Formula  Space group  Functional  Remark  Result
Li2HgO2  I4/mmm  r2SCAN+rVV10  -  E_f -1.4 eV/atom
YNiBi  P4/nmm  r2SCAN+rVV10  -  mean atomic volume 22 Å^3/atom
anion-first CdS/Ga3InAs4 interface with Ga3InAs4 under +0.8% strain  -  VASP (LAK)  positive if it keeps its carrier in the second material  ΔEv 0.999 eV; conduction band discontinuity 0.121 eV
RbI2  P21/c  r2SCAN+rVV10  -  E_f -1.1 eV/atom